Relaxed structures from a DFT study of these cases:
- the reaction Hf* + F* + HCl(g) → HfCl* + HF(g) at a top Hf atom (originally bonded to 6 F) on HfF4(-111)
- the reaction HfCl* + 3 F* → Hf vacancy + HfF3Cl(g) at a top Hf atom (originally bonded to 6 F) on HfF4(-111)
- the reaction Hf* + 4 F* → Hf vacancy + HfF4(g) at a top Hf atom (originally bonded to 6 F) on HfF4(-111)
- the reaction Hf* + 4 F* + HCl(g) → Hf vacancy + HfF3Cl(g) + HF(g) at a top Hf atom (originally bonded to 6 F) on HfF4(-111)
- the etch reaction HfF4(s) + HCl(g) → HfF3Cl(g) + HF(g) of bulk HfF4 (C2/c)
- the reaction Hf* + F* + SiCl4(g) → HfCl* + SiFCl3(g) at a top Hf atom (originally bonded to 6 F) on HfF4(-111)
- the reaction Hf* + 4 F* + SiCl4(g) → Hf vacancy + HfF3Cl(g) + SiFCl3(g) at a top Hf atom (originally bonded to 6 F) on HfF4(-111)
- a top Hf atom (originally bonded to 6 F) carrying 1 Cl (the surface has 1 F fewer) on HfF4(-111)

They can include metastable forms and reference structures, such as a clean host or a free molecule. Learned potentials proposed many of the starting structures, and made any amorphous part.

A slab (1 Cl, 155 F and 39 Hf atoms), relaxed in r2SCAN+rVV10 with the first 69 atoms held:
195
Lattice="12.5099 0 0 -5.5877 14.193 0 0 0 35" pbc="T T F"
F 2.806 2.562 6
F 9.289 7.303 6.003
F 3.25 12.025 6.001
F 7.399 2.317 6.46
F 1.357 7.042 6.458
F 7.832 11.774 6.458
F 9.179 4.508 6.99
F 3.135 9.234 7.002
F -2.896 13.965 7
Hf 2.873 1.562 7.592
Hf 9.352 6.297 7.591
Hf 3.318 11.026 7.593
F 4.962 1.694 7.654
F -1.068 6.424 7.657
F 5.406 11.157 7.656
F 10.967 2.08 7.878
F 4.935 6.812 7.878
F -1.099 11.543 7.879
F 0.926 1.595 8.066
F 7.404 6.326 8.066
F 1.37 11.058 8.068
Hf 6.797 2.468 8.224
Hf 0.766 7.2 8.225
Hf 7.242 11.93 8.226
F 5.95 4.295 8.403
F -0.084 9.026 8.404
F 6.392 13.757 8.407
F 2.838 3.26 8.813
F 9.318 7.992 8.816
F 3.283 12.723 8.813
F 7.476 0.687 8.967
F 1.449 5.42 8.967
F 7.925 10.15 8.967
F 8.323 3.148 9.326
F 2.291 7.88 9.329
F -3.742 12.61 9.329
F 3.163 0.768 9.55
Hf 11.789 1.54 9.489
F 9.638 5.498 9.549
Hf 5.758 6.271 9.489
Hf -0.275 11.001 9.49
F 3.607 10.232 9.551
F 9.937 0.584 9.859
F 3.909 5.311 9.859
F -2.126 10.045 9.86
F 5.786 2.323 10.029
F 0.604 3.093 10.028
F -0.245 7.053 10.029
F 7.082 7.824 10.027
F 6.231 11.78 10.029
F 1.05 12.554 10.03
F 10.603 3.17 10.136
F 4.571 7.9 10.135
F -1.461 12.632 10.136
F 0.861 0.434 10.394
F 7.336 5.162 10.395
F 1.303 9.893 10.395
Hf 2.266 4.192 10.596
Hf 8.743 8.924 10.597
Hf 2.71 13.655 10.597
F 3.833 2.986 11.087
Hf 9.09 4.203 11.057
F -2.197 7.72 11.088
Hf 3.058 8.934 11.057
F 4.281 12.452 11.087
Hf -2.975 13.665 11.057
F 6.87 0.623 11.476
F 0.838 5.354 11.476
F 7.316 10.086 11.477
F 11.542 1.485 11.617
F 5.512 6.22 11.617
F -0.521 10.948 11.618
F 4.4 0.501 11.701
F -1.633 5.232 11.698
F 4.844 9.964 11.699
F 7.5 3.022 11.783
F 1.465 7.755 11.785
F -4.568 12.488 11.784
Hf 5.532 2.192 12.04
Hf -0.5 6.922 12.04
Hf 5.977 11.654 12.041
F 9.229 0.401 12.241
F 3.198 5.131 12.238
F -2.836 9.862 12.241
F 1.704 3.047 12.297
F 8.183 7.775 12.295
F 2.151 12.507 12.296
F 2.078 0.617 12.65
F 9.873 3.011 12.584
F 3.84 7.742 12.584
F -2.195 12.472 12.583
F 8.555 5.345 12.652
F 2.523 10.077 12.651
F 5.467 4.085 12.849
F -0.568 8.815 12.855
F 5.909 13.547 12.855
F 3.925 2.248 13.425
F -2.107 6.974 13.424
F 4.37 11.707 13.424
Hf 10.634 1.263 13.454
Hf 4.603 5.992 13.452
Hf -1.431 10.723 13.453
F 0.116 1.551 13.843
F 6.302 1.585 13.818
F 0.269 6.312 13.816
F 6.595 6.281 13.843
F 0.562 11.01 13.844
F 6.748 11.046 13.817
Hf 2.056 2.111 14.176
Hf 8.534 6.841 14.175
Hf 2.501 11.573 14.176
F 8.717 1.537 14.318
F 2.686 6.268 14.314
F -3.347 11 14.319
F 1.404 4.041 14.515
F 7.89 8.774 14.511
F 1.848 13.503 14.513
F 10.742 2.78 14.939
F 4.711 7.508 14.938
F -1.321 12.242 14.934
F 2.69 0.234 14.989
F 9.166 4.966 14.996
F 3.136 9.696 14.992
F 10.747 0.115 15.172
F 4.718 4.842 15.165
F -1.319 9.577 15.171
Hf 7.215 1.141 15.642
Hf 1.184 5.873 15.638
Hf 7.66 10.604 15.64
F 3.466 2.506 15.739
F -2.566 7.239 15.736
F 3.911 11.968 15.737
F 5.327 0.176 15.771
F -0.709 4.91 15.773
F 5.777 9.632 15.763
F 1.033 2.09 16.009
F 7.511 6.826 16.009
F 1.48 11.551 16.009
F 6.02 2.729 16.106
F -0.011 7.46 16.1
F 6.463 12.19 16.101
F 8.692 0.007 16.448
F 2.668 4.746 16.445
F 8.615 2.581 16.546
Hf 10.107 3.958 16.519
F 2.58 7.316 16.542
Hf 4.076 8.689 16.513
F -3.373 9.473 16.457
F -3.452 12.045 16.544
Hf -1.96 13.419 16.512
Hf 4.382 3.822 17.118
Hf -1.649 8.552 17.117
Hf 4.825 13.284 17.119
F 12.144 0.203 17.347
F 6.112 4.938 17.343
F 0.081 9.666 17.342
F 11.395 2.604 17.435
F 5.358 7.338 17.439
F -0.672 12.066 17.431
F 2.1 0.238 17.461
F 8.578 4.966 17.469
F 2.552 9.697 17.469
F 6.874 0.885 17.639
F 0.844 5.609 17.63
F 7.316 10.356 17.639
F 4.369 0.182 18.13
Hf 0.786 1.806 18.062
F 2.606 2.712 18.083
F -1.659 4.908 18.144
Hf 7.265 6.54 18.062
F 9.092 7.433 18.084
F 4.833 9.66 18.119
Hf 1.231 11.267 18.062
F 3.053 12.173 18.085
F 9.972 0.256 18.553
F 5.184 2.583 18.627
F 3.944 4.975 18.561
F -0.837 7.314 18.619
F -2.084 9.699 18.566
F 5.631 12.051 18.627
F 0.415 3.585 19.219
F 6.907 8.33 19.198
F 0.857 13.044 19.213
Hf 5.885 0.823 19.476
Hf -0.128 5.562 19.474
Hf 6.34 10.296 19.475
F 0.743 0.933 19.719
F 7.207 5.672 19.721
F 1.186 10.391 19.717
F 1.377 6.272 20.341
F 7.856 11.034 20.29
F 7.369 1.53 20.381
F 4.633 0.599 20.861
F -1.354 5.394 20.89
Cl 4.885 10.025 21.259

A slab (1 Cl, 155 F and 39 Hf atoms), relaxed in r2SCAN+rVV10 with the first 69 atoms held:
195
Lattice="12.5099 0 0 -5.5877 14.193 0 0 0 35" pbc="T T F"
F 2.806 2.562 6
F 9.289 7.303 6.003
F 3.25 12.025 6.001
F 7.399 2.317 6.46
F 1.357 7.042 6.458
F 7.832 11.774 6.458
F 9.179 4.508 6.99
F 3.135 9.234 7.002
F -2.896 13.965 7
Hf 2.873 1.562 7.592
Hf 9.352 6.297 7.591
Hf 3.318 11.026 7.593
F 4.962 1.694 7.654
F -1.068 6.424 7.657
F 5.406 11.157 7.656
F 10.967 2.08 7.878
F 4.935 6.812 7.878
F -1.099 11.543 7.879
F 0.926 1.595 8.066
F 7.404 6.326 8.066
F 1.37 11.058 8.068
Hf 6.797 2.468 8.224
Hf 0.766 7.2 8.225
Hf 7.242 11.93 8.226
F 5.95 4.295 8.403
F -0.084 9.026 8.404
F 6.392 13.757 8.407
F 2.838 3.26 8.813
F 9.318 7.992 8.816
F 3.283 12.723 8.813
F 7.476 0.687 8.967
F 1.449 5.42 8.967
F 7.925 10.15 8.967
F 8.323 3.148 9.326
F 2.291 7.88 9.329
F -3.742 12.61 9.329
F 3.163 0.768 9.55
Hf 11.789 1.54 9.489
F 9.638 5.498 9.549
Hf 5.758 6.271 9.489
Hf -0.275 11.001 9.49
F 3.607 10.232 9.551
F 9.937 0.584 9.859
F 3.909 5.311 9.859
F -2.126 10.045 9.86
F 5.786 2.323 10.029
F 0.604 3.093 10.028
F -0.245 7.053 10.029
F 7.082 7.824 10.027
F 6.231 11.78 10.029
F 1.05 12.554 10.03
F 10.603 3.17 10.136
F 4.571 7.9 10.135
F -1.461 12.632 10.136
F 0.861 0.434 10.394
F 7.336 5.162 10.395
F 1.303 9.893 10.395
Hf 2.266 4.192 10.596
Hf 8.743 8.924 10.597
Hf 2.71 13.655 10.597
F 3.833 2.986 11.087
Hf 9.09 4.203 11.057
F -2.197 7.72 11.088
Hf 3.058 8.934 11.057
F 4.281 12.452 11.087
Hf -2.975 13.665 11.057
F 6.87 0.623 11.476
F 0.838 5.354 11.476
F 7.316 10.086 11.477
F 11.552 1.49 11.612
F 5.511 6.225 11.617
F -0.524 10.949 11.621
F 4.399 0.501 11.7
F -1.633 5.233 11.699
F 4.842 9.964 11.695
F 7.505 3.019 11.782
F 1.47 7.752 11.785
F -4.57 12.489 11.786
Hf 5.53 2.196 12.034
Hf -0.499 6.922 12.042
Hf 5.98 11.648 12.047
F 9.231 0.401 12.23
F 3.195 5.137 12.245
F -2.839 9.866 12.243
F 1.702 3.039 12.287
F 8.182 7.785 12.305
F 2.156 12.49 12.287
F 2.083 0.615 12.649
F 9.877 3.013 12.58
F 8.552 5.35 12.646
F 3.851 7.755 12.595
F -2.201 12.469 12.588
F 2.522 10.059 12.669
F 5.472 4.089 12.835
F -0.569 8.816 12.858
F 5.906 13.547 12.855
Hf 10.637 1.265 13.433
F 3.926 2.252 13.425
F -2.106 6.978 13.423
F 4.37 11.7 13.422
Hf 4.602 6.003 13.456
Hf -1.436 10.724 13.458
F 0.123 1.534 13.842
F 6.298 1.582 13.805
F 0.271 6.312 13.818
F 6.594 6.28 13.848
F 6.75 11.033 13.827
F 0.558 11.001 13.851
Hf 2.057 2.112 14.172
Hf 8.537 6.841 14.18
Hf 2.501 11.561 14.179
F 8.718 1.527 14.295
F 2.685 6.307 14.324
F -3.352 10.986 14.343
F 1.44 4.053 14.492
F 7.878 8.761 14.547
F 1.824 13.488 14.484
F 10.766 2.77 14.914
F -1.326 12.24 14.941
F 2.677 0.226 14.995
F 9.217 4.966 14.968
F 4.727 7.496 14.986
F 3.163 9.692 15.029
F 4.669 4.812 15.131
F 10.744 0.13 15.161
F -1.332 9.577 15.181
Hf 7.206 1.14 15.617
Hf 1.198 5.882 15.642
F 3.466 2.479 15.742
F -2.556 7.248 15.738
Hf 7.656 10.604 15.679
F 3.92 11.978 15.727
F 5.323 0.174 15.76
F -0.666 4.888 15.764
F 5.775 9.652 15.799
F 1.039 2.118 16.006
F 7.535 6.769 16.014
F 1.488 11.542 16.012
F 6.014 2.723 16.084
F 0.005 7.469 16.098
F 6.48 12.208 16.09
F 3.062 14.171 16.403
F 8.638 2.555 16.508
Hf 10.134 3.937 16.489
F 2.646 4.721 16.457
F -3.39 9.465 16.496
Hf -1.958 13.422 16.518
F 2.623 7.307 16.584
Hf 4.104 8.696 16.566
F -3.445 12.039 16.574
Hf 4.375 3.804 17.105
Hf -1.643 8.558 17.119
Hf 4.818 13.345 17.065
F 6.094 4.933 17.234
F 12.162 0.228 17.311
F 0.084 9.674 17.341
F 11.411 2.609 17.43
F 8.587 4.897 17.416
F -0.664 12.074 17.436
F 2.109 0.245 17.471
F 5.464 7.387 17.488
F 2.568 9.704 17.498
F 6.879 0.899 17.622
F 0.854 5.649 17.644
F 7.286 10.354 17.7
F 4.385 0.195 18.127
Hf 0.797 1.812 18.06
F 2.626 2.71 18.095
F -1.653 4.928 18.101
Hf 7.289 6.423 18.061
F 9.073 7.385 18.081
Hf 1.239 11.278 18.069
F 3.045 12.2 18.08
F 4.846 9.671 18.197
F 9.949 0.362 18.457
F 3.978 4.995 18.533
F 5.205 2.6 18.616
F -0.849 7.322 18.623
F -2.085 9.689 18.577
F 5.607 12.18 18.561
F 0.425 3.598 19.202
F 0.863 13.056 19.221
Hf 5.914 0.843 19.468
Hf -0.147 5.564 19.469
F 7.243 5.33 19.588
Hf 6.286 10.515 19.552
F 0.719 0.938 19.714
F 1.169 10.392 19.718
Cl 6.923 8.168 19.996
F 7.756 11.374 20.338
F 7.407 1.55 20.356
F 1.325 6.276 20.392
F -1.417 5.341 20.838
F 4.663 0.66 20.86
F 4.96 10.635 20.877

A slab (1 Cl, 155 F and 39 Hf atoms), relaxed in r2SCAN+rVV10 with the first 69 atoms held:
195
Lattice="12.5099 0 0 -5.5877 14.193 0 0 0 35" pbc="T T F"
F 2.806 2.562 6
F 9.289 7.303 6.003
F 3.25 12.025 6.001
F 7.399 2.317 6.46
F 1.357 7.042 6.458
F 7.832 11.774 6.458
F 9.179 4.508 6.99
F 3.135 9.234 7.002
F -2.896 13.965 7
Hf 2.873 1.562 7.592
Hf 9.352 6.297 7.591
Hf 3.318 11.026 7.593
F 4.962 1.694 7.654
F -1.068 6.424 7.657
F 5.406 11.157 7.656
F 10.967 2.08 7.878
F 4.935 6.812 7.878
F -1.099 11.543 7.879
F 0.926 1.595 8.066
F 7.404 6.326 8.066
F 1.37 11.058 8.068
Hf 6.797 2.468 8.224
Hf 0.766 7.2 8.225
Hf 7.242 11.93 8.226
F 5.95 4.295 8.403
F -0.084 9.026 8.404
F 6.392 13.757 8.407
F 2.838 3.26 8.813
F 9.318 7.992 8.816
F 3.283 12.723 8.813
F 7.476 0.687 8.967
F 1.449 5.42 8.967
F 7.925 10.15 8.967
F 8.323 3.148 9.326
F 2.291 7.88 9.329
F -3.742 12.61 9.329
F 3.163 0.768 9.55
Hf 11.789 1.54 9.489
F 9.638 5.498 9.549
Hf 5.758 6.271 9.489
Hf -0.275 11.001 9.49
F 3.607 10.232 9.551
F 9.937 0.584 9.859
F 3.909 5.311 9.859
F -2.126 10.045 9.86
F 5.786 2.323 10.029
F 0.604 3.093 10.028
F -0.245 7.053 10.029
F 7.082 7.824 10.027
F 6.231 11.78 10.029
F 1.05 12.554 10.03
F 10.603 3.17 10.136
F 4.571 7.9 10.135
F -1.461 12.632 10.136
F 0.861 0.434 10.394
F 7.336 5.162 10.395
F 1.303 9.893 10.395
Hf 2.266 4.192 10.596
Hf 8.743 8.924 10.597
Hf 2.71 13.655 10.597
F 3.833 2.986 11.087
Hf 9.09 4.203 11.057
F -2.197 7.72 11.088
Hf 3.058 8.934 11.057
F 4.281 12.452 11.087
Hf -2.975 13.665 11.057
F 6.87 0.623 11.476
F 0.838 5.354 11.476
F 7.316 10.086 11.477
F 11.551 1.489 11.615
F 5.509 6.219 11.616
F -0.527 10.943 11.624
F 4.399 0.499 11.699
F -1.631 5.229 11.695
F 4.847 9.961 11.698
F 7.5 3.023 11.783
F 1.463 7.758 11.784
F -4.573 12.49 11.786
Hf 5.528 2.196 12.033
Hf -0.499 6.922 12.041
Hf 5.98 11.648 12.049
F 9.231 0.398 12.229
F 3.196 5.131 12.244
F -2.841 9.864 12.246
F 1.7 3.037 12.287
F 8.181 7.785 12.3
F 2.156 12.484 12.278
F 9.873 3.008 12.579
F 8.552 5.348 12.647
F 3.84 7.743 12.582
F -2.205 12.464 12.589
F 2.081 0.611 12.651
F 2.523 10.057 12.669
F 5.467 4.086 12.849
F -0.577 8.812 12.871
F 5.901 13.547 12.859
Hf 10.635 1.26 13.436
F 3.922 2.247 13.419
F -2.107 6.964 13.412
F 4.368 11.696 13.414
Hf 4.602 6.001 13.456
Hf -1.438 10.72 13.465
F 0.121 1.526 13.848
F 6.292 1.583 13.803
F 0.275 6.323 13.818
F 6.593 6.288 13.84
F 0.556 10.999 13.854
F 6.751 11.087 13.861
Hf 2.056 2.111 14.17
Hf 8.537 6.848 14.172
Hf 2.5 11.564 14.175
F 8.714 1.516 14.29
F 2.688 6.287 14.323
F -3.351 10.972 14.354
F 1.424 4.048 14.494
F 7.868 8.769 14.54
F 1.798 13.487 14.459
F 10.76 2.766 14.913
F 4.715 7.519 14.947
F -1.33 12.242 14.942
F 2.683 0.229 15
F 9.203 4.972 14.98
F 3.159 9.7 15.032
F 10.731 0.118 15.173
F 4.701 4.842 15.161
F -1.317 9.591 15.205
Hf 7.2 1.142 15.61
Hf 1.19 5.88 15.641
F 3.467 2.495 15.731
F -0.683 4.896 15.75
F -2.557 7.268 15.709
Hf 7.654 10.602 15.699
F 3.922 11.986 15.713
F 5.319 0.174 15.767
F 5.787 9.635 15.807
F 1.045 2.111 16.004
F 7.535 6.769 16.002
F 1.492 11.551 16.013
F 6.007 2.725 16.079
F -0.007 7.464 16.109
F 6.423 12.165 16.218
F 2.653 4.73 16.446
F 3.025 14.13 16.378
F 8.636 2.55 16.494
Hf 10.129 3.938 16.49
F -3.394 9.454 16.492
Hf -1.957 13.419 16.522
F 2.594 7.323 16.566
Hf 4.105 8.682 16.561
F -3.462 12.045 16.567
Hf 4.372 3.81 17.109
Hf -1.644 8.544 17.13
Hf 4.79 13.351 17.085
F 12.146 0.244 17.296
F 6.116 4.892 17.305
F 11.428 2.63 17.42
F 8.584 4.876 17.447
F 5.389 7.3 17.424
F 0.101 9.667 17.379
F -0.662 12.067 17.438
F 2.107 0.237 17.474
F 2.598 9.727 17.508
F 6.885 0.922 17.62
F 0.849 5.626 17.638
F 7.31 10.342 17.724
Hf 7.297 6.437 18.045
F 4.387 0.187 18.131
Hf 0.796 1.81 18.055
F 2.626 2.708 18.083
F -1.651 4.942 18.091
F 9.135 7.354 18.056
Hf 1.253 11.28 18.064
F 3.087 12.216 18.064
F 4.887 9.61 18.202
F 9.896 0.506 18.342
F 3.955 4.992 18.537
F 5.193 2.596 18.625
F -0.821 7.328 18.64
F -2.09 9.699 18.567
F 0.428 3.587 19.206
F 6.968 8.13 19.204
F 0.893 13.07 19.19
Cl 5.746 12.409 19.327
Hf 5.921 0.849 19.463
Hf -0.147 5.552 19.471
Hf 6.452 10.068 19.629
F 0.724 0.94 19.712
F 7.249 5.513 19.676
F 1.229 10.445 19.739
F 7.41 1.558 20.357
F 1.325 6.257 20.397
F 8.013 10.469 20.585
F -1.42 5.303 20.832
F 4.682 0.623 20.86
F 5.235 9.624 20.989

A slab (152 F and 38 Hf atoms), relaxed in r2SCAN+rVV10 with the first 69 atoms held:
190
Lattice="12.5099 0 0 -5.5877 14.193 0 0 0 35" pbc="T T F"
F 2.806 2.562 6
F 9.289 7.303 6.003
F 3.25 12.025 6.001
F 7.399 2.317 6.46
F 1.357 7.042 6.458
F 7.832 11.774 6.458
F 9.179 4.508 6.99
F 3.135 9.234 7.002
F -2.896 13.965 7
Hf 2.873 1.562 7.592
Hf 9.352 6.297 7.591
Hf 3.318 11.026 7.593
F 4.962 1.694 7.654
F -1.068 6.424 7.657
F 5.406 11.157 7.656
F 10.967 2.08 7.878
F 4.935 6.812 7.878
F -1.099 11.543 7.879
F 0.926 1.595 8.066
F 7.404 6.326 8.066
F 1.37 11.058 8.068
Hf 6.797 2.468 8.224
Hf 0.766 7.2 8.225
Hf 7.242 11.93 8.226
F 5.95 4.295 8.403
F -0.084 9.026 8.404
F 6.392 13.757 8.407
F 2.838 3.26 8.813
F 9.318 7.992 8.816
F 3.283 12.723 8.813
F 7.476 0.687 8.967
F 1.449 5.42 8.967
F 7.925 10.15 8.967
F 8.323 3.148 9.326
F 2.291 7.88 9.329
F -3.742 12.61 9.329
F 3.163 0.768 9.55
Hf 11.789 1.54 9.489
F 9.638 5.498 9.549
Hf 5.758 6.271 9.489
Hf -0.275 11.001 9.49
F 3.607 10.232 9.551
F 9.937 0.584 9.859
F 3.909 5.311 9.859
F -2.126 10.045 9.86
F 5.786 2.323 10.029
F 0.604 3.093 10.028
F -0.245 7.053 10.029
F 7.082 7.824 10.027
F 6.231 11.78 10.029
F 1.05 12.554 10.03
F 10.603 3.17 10.136
F 4.571 7.9 10.135
F -1.461 12.632 10.136
F 0.861 0.434 10.394
F 7.336 5.162 10.395
F 1.303 9.893 10.395
Hf 2.266 4.192 10.596
Hf 8.743 8.924 10.597
Hf 2.71 13.655 10.597
F 3.833 2.986 11.087
Hf 9.09 4.203 11.057
F -2.197 7.72 11.088
Hf 3.058 8.934 11.057
F 4.281 12.452 11.087
Hf -2.975 13.665 11.057
F 6.87 0.623 11.476
F 0.838 5.354 11.476
F 7.316 10.086 11.477
F 11.541 1.511 11.589
F 5.484 6.211 11.599
F -0.527 10.915 11.616
F 4.41 0.51 11.704
F -1.643 5.243 11.706
F 4.834 9.958 11.685
F 7.501 3.017 11.777
F 1.459 7.766 11.793
F -4.52 12.451 11.775
Hf -0.497 6.924 12.044
Hf 5.969 11.65 12.021
Hf 5.543 2.193 12.06
F 9.226 0.405 12.222
F 3.217 5.15 12.209
F -2.842 9.863 12.246
F 1.713 3.093 12.328
F 8.197 7.763 12.257
F 2.127 12.555 12.362
F 2.092 0.635 12.637
F 9.851 3.021 12.595
F 3.865 7.781 12.637
F -2.143 12.485 12.573
F 8.511 5.331 12.666
F 2.501 10.072 12.654
F 5.96 13.554 12.703
F 5.487 4.1 12.834
F -0.596 8.811 12.933
Hf 10.656 1.229 13.437
F -2.089 6.945 13.448
Hf -1.447 10.737 13.447
F 4.36 11.705 13.388
F 3.94 2.248 13.451
Hf 4.6 6.002 13.475
F 0.131 1.622 13.768
F 0.306 6.346 13.817
F 6.547 6.501 13.759
F 6.72 11.114 13.832
F 6.351 1.611 13.87
F 0.523 10.999 13.851
Hf 8.531 6.838 14.133
Hf 2.048 2.145 14.178
F -3.394 11.133 14.235
Hf 2.485 11.538 14.179
F 2.723 6.206 14.273
F 8.761 1.446 14.362
F 8.102 8.829 14.445
F 1.501 4.06 14.633
F 1.849 13.497 14.739
F 10.754 2.743 14.947
F -1.333 12.265 14.92
F 10.855 0.01 14.975
F 2.658 0.252 14.987
F 9.23 4.995 14.98
F 3.237 9.786 15.031
F 4.789 4.787 15.126
F 4.682 7.445 15.203
F -1.607 9.644 15.258
Hf 7.716 10.593 15.554
F 3.824 12.122 15.622
Hf 7.281 1.133 15.711
Hf 1.218 6.009 15.654
F 6.002 9.539 15.705
F 5.241 0.25 15.801
F 3.418 2.56 15.763
F -0.645 4.86 15.755
F -2.714 7.339 15.756
F 7.479 6.689 15.91
F 0.948 2.015 15.986
F 1.455 11.407 16.001
F -0.269 7.387 16.109
F 2.236 7.678 16.148
F 6.054 2.713 16.199
F 6.552 12.067 16.356
F 8.584 2.627 16.51
Hf 10.155 3.962 16.469
F 2.814 5.009 16.525
F -3.413 11.942 16.547
Hf -1.995 13.431 16.493
F 9.072 0.202 16.743
Hf 4.147 8.819 16.672
F 8.719 9.436 16.794
Hf 4.349 3.816 17.145
Hf -1.733 8.548 17.159
Hf 4.79 12.898 17.246
F 0.039 9.603 17.256
F 1.945 0.132 17.415
F 5.944 5.137 17.404
F -0.702 12.06 17.379
F 11.825 0.206 17.457
F 11.307 2.606 17.488
F 8.551 4.881 17.481
F 4.785 10.663 17.468
F 6.87 0.614 17.617
F 0.886 5.714 17.646
F 6.273 8.13 17.745
F 2.542 9.733 17.656
Hf 0.689 1.747 18.035
F 2.504 2.634 18.022
F -1.65 5.028 18.031
Hf 7.36 6.506 17.992
F 3.932 7.5 18.007
F 2.818 12.311 18.032
Hf 1.119 11.193 18.065
F 4.236 0.123 18.19
F 9.162 7.406 18.176
F -2.081 9.818 18.529
F 5.198 2.459 18.558
F -0.823 7.394 18.671
F 3.901 4.651 18.773
F 0.369 3.599 19.142
F 5.086 12.8 19.098
F 0.686 12.937 19.309
Hf -0.132 5.584 19.449
Hf 5.823 0.725 19.474
F 0.715 0.93 19.719
F 0.94 10.33 19.72
F 7.123 6.118 19.81
F 7.409 1.414 20.216
F 1.299 6.206 20.482
F -1.479 5.362 20.746
F 4.671 0.665 20.954

A slab (152 F and 38 Hf atoms), relaxed in r2SCAN+rVV10 with the first 69 atoms held:
190
Lattice="12.5099 0 0 -5.5877 14.193 0 0 0 35" pbc="T T F"
F 2.806 2.562 6
F 9.289 7.303 6.003
F 3.25 12.025 6.001
F 7.399 2.317 6.46
F 1.357 7.042 6.458
F 7.832 11.774 6.458
F 9.179 4.508 6.99
F 3.135 9.234 7.002
F -2.896 13.965 7
Hf 2.873 1.562 7.592
Hf 9.352 6.297 7.591
Hf 3.318 11.026 7.593
F 4.962 1.694 7.654
F -1.068 6.424 7.657
F 5.406 11.157 7.656
F 10.967 2.08 7.878
F 4.935 6.812 7.878
F -1.099 11.543 7.879
F 0.926 1.595 8.066
F 7.404 6.326 8.066
F 1.37 11.058 8.068
Hf 6.797 2.468 8.224
Hf 0.766 7.2 8.225
Hf 7.242 11.93 8.226
F 5.95 4.295 8.403
F -0.084 9.026 8.404
F 6.392 13.757 8.407
F 2.838 3.26 8.813
F 9.318 7.992 8.816
F 3.283 12.723 8.813
F 7.476 0.687 8.967
F 1.449 5.42 8.967
F 7.925 10.15 8.967
F 8.323 3.148 9.326
F 2.291 7.88 9.329
F -3.742 12.61 9.329
F 3.163 0.768 9.55
Hf 11.789 1.54 9.489
F 9.638 5.498 9.549
Hf 5.758 6.271 9.489
Hf -0.275 11.001 9.49
F 3.607 10.232 9.551
F 9.937 0.584 9.859
F 3.909 5.311 9.859
F -2.126 10.045 9.86
F 5.786 2.323 10.029
F 0.604 3.093 10.028
F -0.245 7.053 10.029
F 7.082 7.824 10.027
F 6.231 11.78 10.029
F 1.05 12.554 10.03
F 10.603 3.17 10.136
F 4.571 7.9 10.135
F -1.461 12.632 10.136
F 0.861 0.434 10.394
F 7.336 5.162 10.395
F 1.303 9.893 10.395
Hf 2.266 4.192 10.596
Hf 8.743 8.924 10.597
Hf 2.71 13.655 10.597
F 3.833 2.986 11.087
Hf 9.09 4.203 11.057
F -2.197 7.72 11.088
Hf 3.058 8.934 11.057
F 4.281 12.452 11.087
Hf -2.975 13.665 11.057
F 6.87 0.623 11.476
F 0.838 5.354 11.476
F 7.316 10.086 11.477
F 11.535 1.518 11.601
F 5.454 6.193 11.574
F -0.541 10.944 11.61
F 4.404 0.505 11.715
F -1.645 5.243 11.709
F 4.844 9.963 11.697
F 7.502 3.017 11.784
F 1.487 7.744 11.787
F -4.534 12.465 11.762
Hf -0.487 6.922 12.04
Hf 5.989 11.652 12.048
Hf 5.542 2.19 12.06
F 9.219 0.423 12.24
F 3.198 5.149 12.229
F -2.845 9.862 12.231
F 1.71 3.104 12.35
F 8.206 7.788 12.277
F 2.128 12.58 12.352
F 2.081 0.644 12.644
F 9.853 3.034 12.604
F 8.521 5.338 12.641
F 3.86 7.785 12.621
F 2.493 10.115 12.615
F -2.203 12.473 12.604
F 5.942 13.563 12.715
F 5.481 4.093 12.834
F -0.553 8.817 12.823
F -2.079 6.971 13.445
F 4.367 11.688 13.41
Hf 10.644 1.254 13.454
F 3.936 2.256 13.454
Hf 4.596 6.013 13.457
Hf -1.457 10.711 13.455
F 6.555 6.471 13.654
F 0.115 1.628 13.794
F 0.297 6.336 13.829
F 0.52 11.085 13.814
F 6.332 1.592 13.871
F 6.828 11.205 13.873
Hf 8.536 6.812 14.102
Hf 2.463 11.577 14.147
Hf 2.052 2.138 14.188
F 2.693 6.251 14.298
F 8.739 1.518 14.388
F -3.358 10.894 14.352
F 7.939 8.746 14.527
F 1.433 4.064 14.663
F 1.909 13.522 14.714
F 2.703 0.283 14.988
F 10.718 2.772 14.985
F 9.172 4.974 14.952
F 3.016 9.714 14.962
F -1.377 12.231 14.951
F 5.195 14.175 14.976
F 4.818 4.83 15.128
F 4.67 7.468 15.062
F -1.299 9.525 15.125
F 5.672 9.677 15.387
Hf 7.266 1.143 15.719
Hf 1.216 5.939 15.667
F -2.718 7.329 15.746
Hf 7.635 10.435 15.663
F 3.818 12.009 15.651
F 5.284 0.199 15.818
F 3.429 2.605 15.771
F -0.755 4.951 15.771
F 7.361 6.656 15.785
F 0.965 2.002 15.985
F 1.437 11.464 16.003
F -0.121 7.407 16.127
F 6.052 2.727 16.18
F 2.457 7.499 16.446
F 6.49 11.983 16.402
Hf 10.083 4.02 16.513
F 2.838 4.983 16.505
Hf 4.08 8.892 16.499
F -3.561 12.092 16.488
Hf -2.027 13.413 16.501
F 8.548 2.678 16.596
F -3.212 9.738 16.592
F 9.03 0.206 16.719
Hf 4.417 3.872 17.133
Hf -1.639 8.547 17.151
F 7.177 8.93 17.172
Hf 4.795 12.931 17.193
F 0.112 9.619 17.255
F 1.964 0.188 17.441
F 11.803 0.227 17.394
F 11.33 2.649 17.448
F 6.017 5.164 17.41
F 8.525 5.159 17.435
F -0.752 12.025 17.418
F 4.788 10.529 17.474
F 6.88 0.686 17.648
F 0.832 5.489 17.616
F 5.181 7.622 17.649
F 2.555 9.692 17.641
Hf 7.251 6.854 17.808
Hf 0.683 1.768 18.039
F 2.848 12.297 18.025
F 2.462 2.689 18.052
F 9.141 7.55 18.101
Hf 1.124 11.229 18.064
F 4.25 0.126 18.178
F -1.727 4.925 18.173
F 5.177 2.493 18.564
F -0.8 7.27 18.623
F 3.933 4.746 18.736
F -1.895 9.656 18.678
F 5.139 12.751 19.027
F 0.33 3.525 19.257
F 0.696 12.968 19.285
Hf 5.8 0.755 19.479
Hf -0.139 5.512 19.483
F 6.976 6.644 19.649
F 0.636 0.873 19.684
F 1.042 10.363 19.723
F 7.37 1.433 20.267
F 1.377 6.215 20.334
F 4.631 0.662 20.944
F -1.356 5.342 20.906
